DFT results

[optB88-vdW] hexagonal LiMgPt₄ in P-6, No. 174: electronic DOS in a window of about ±0.2 eV centered on the Fermi energy = 0.463 states/eV per atom
[DFT (PBEsol)] hexagonal ordered CrP₀.₅As₀.₅ in P-6m2, No. 187: electronic DOS in a window of about ±0.2 eV centered on the Fermi energy = 0.683 states/eV per atom, mean carrier speed at the Fermi energy = 3.083 10⁵ m/s, spin polarisation near the Fermi level = 24.68 %, highest spin magnetic moment among all atomic sites = 2.056 Bohr magnetons